Calculated properties

Y4Al2SnPbSi4 (space group P-1) by PBE (remark: doubtful: it includes the strain energy of another functional's geometry) → energy of mixing ΔE_mix (reference states: Y2AlSnSi2 and Y2AlPbSi2, both in space group C2/m) 1.978 meV atom⁻¹